monolayer CuGaP2S6 in the CuInP2S6 structure, P↑, relaxed from a polar initial configuration by LDA (remark: not checked against measurements; another form is lower than the polar one) → a 5.881 Å, thickness measured from the bottom atomic plane to the top atomic plane 3.22 Å, 2D sheet polarization normal to the plane (positive toward the top) 3.85 pC/m, change in electrostatic potential from the vacuum below to the vacuum above 0.434 V